First-principles data

Task: estimate the r²SCAN result for the Hf-Co-In compound Hf₃Co₈In (No. 156).
Answer: number of electrons in occupied 5d states per Hf atom 3.2, normalized first moment of the occupied Hf 5d projected density of states about E_F -2.79 eV, number of electrons in occupied 3d states per Co atom 7.8, normalized first moment of the occupied Co 3d projected density of states about E_F -2.62 eV, number of electrons in occupied 5s states per In atom 1.2 and normalized first moment of the occupied In 5s projected density of states about E_F -7.01 eV

Q: What does r²SCAN+rVV10 give for C₁₆H₁₆O₅ (No. 4)?
A: The formation energy relative to the convex hull is 195 meV per atom, the cohesive energy is 5.02 eV/atom and the ρ_calc is 1.48 g cm⁻³.

Q: What does r²SCAN shifted to the HSE06 gap + spin-orbit coupling give for Rb2KIrF6 (C2/m)?
A: The n_∞ is 1.50, the electronic part of the relative permittivity (ε_el) is 2.26, the n at 589 nm is 1.51, the birefringence Δn at long wavelengths is 0.003, the birefringence (λ = 589 nm) is 0.003 and the ν_d is 80.

Task: estimate the r²SCAN+rVV10 result for Na2ScCl5 (Cmcm).
Answer: effective hole mass along the crystallographic c axis 1.5 m_e, hole mass along the b-axis 3.0 m_e and hole eff. mass (a direction) 19 m_e

Q: What does r²SCAN give for the Sr-Ca-Au-Sn compound SrCaAu₄Sn₂ (No. 166)?
A: The shortest Ca–Au bond length is 2.90 angstrom, the shortest Au–Sn bond length is 2.95 angstrom and the shortest Sr–Au bond length is 3.22 angstrom.

Task: estimate the HSE06 result for SrNpZrO6 (P-31c).
Answer: calculated minimum direct energy gap 3.97 eV

Task: estimate the r²SCAN result for GePtTe (No. 198).
Answer: m_e* 0.82 m_e

Q: What does r²SCAN give for O₈P₂RaZr (No. 12)?
A: The cell volume per atom is 15.6 A^3/atom.

Task: estimate the r²SCAN+rVV10 result for C₂₂H₄F₁₀N₄O₂ (No. 2).
Answer: average partial charge on carbon by Bader partitioning 0.52 e, average partial charge on hydrogen by Bader partitioning 0.12 e, average partial charge on oxygen by Bader partitioning -1.12 e, average partial charge on nitrogen by Bader partitioning -0.74 e and average partial charge on fluorine by Bader partitioning -0.66 e

Q: What does r²SCAN give for Li₂PuCl₆ (lithium plutonium chloride) (No. 136)?
A: The local magnetic moment on Pu is 3.86 μB.

Task: estimate the r²SCAN result for the Sr-In-Bi compound Sr₄InBi (No. 59).
Answer: magnitude of C_Q(Bi) 105 MHz and highest NQR transition frequency for Bi 17.4 MHz

Q: What does r²SCAN+U give for MnO₈P₂Ti (No. 146)?
A: The shortest P–O bond length is 1.49 angstrom, the shortest Ti–O bond length is 1.86 angstrom and the shortest Mn–O bond length is 2.04 angstrom.